{"compound": "monoclinic Ni3Fe(PO4)4", "space_group": "Pm, No. 6", "method": "r2SCAN+U", "states at the Fermi level per eV per atom of its element (Ni 3d)": 0.17, "states at the Fermi level per eV per atom of its element (Fe 3d)": 0.11, "states at the Fermi level per eV per atom of its element (P 3p)": 0.004, "states at the Fermi level per eV per atom of its element (O 2p)": 0.14}
{"compound": "monoclinic Rb3Nd2HoTe6", "space_group": "C2/m, No. 12", "method": "r2SCAN+rVV10 shifted to the HSE06 gap", "refractive index at 589 nm (perpendicular to the ab plane)": 2.58, "refractive index at 589 nm (along b)": 2.89, "refractive index at 589 nm (along a)": 2.89}